Compound  Space group  System  Theory  Remark  Result  experiment
Cs₅Rb₂Ni₂F₁₁ (cesium rubidium nickel fluoride)  I4mm, #107  -  r²SCAN+U  -  atomic volume 20.1 Å3/atom  -
MoFeP (molybdenum iron phosphide)  P6̄2m, #189  no spin  r2SCAN  -  formation energy from the elements -0.40 eV per atom  -
Be4AlPS4  Imm2  -  PBE  -  D_calc 2.34 g/cc; E_hull (compound itself excluded from the hull) 59 meV per atom; energy of cohesion 4.33 eV per atom  -
AlNaSiS₄  I222, #23  -  HSEsol  -  magnetic moment 0.00 μB/atom  -
HfCuSiAs  P4/nmm  -  r2SCAN  -  bulk modulus K 136 GPa  -
Pr3O3I2Cl  C2/m  -  PBE  4f moments left out  magnetic moment 0.00 μB/atom  -
Eu₃SiO  Pm3̄m, #221  -  r2SCAN  -  bulk modulus K 61 GPa  -
cubic double perovskite InCs₂SbBr₆  -  -  HSE06  -  calculated energy band gap 0.46 eV  -
Hf₃CoB₂ (hafnium cobalt boride)  Amm2, #38  -  r2SCAN  -  atomic volume 14.0 Å3/atom  -
Y₇Te₈I₅  Cm, #8  -  r²SCAN+rVV10  -  formation energy from the elements -1.61 eV per atom  -
AgZnVO4  I-4  -  r2SCAN  -  shear modulus 16 GPa; tensile modulus 42 GPa  -
chalcopyrite silver indium sulfide  I4̄2d, #122  -  PBE  -  D_calc 4.72 g/cc; E_hull (compound itself excluded from the hull) -48 meV per atom; energy of cohesion 3.18 eV per atom  density = 5 g/cm³ (chalcopyrite, low-temperature form)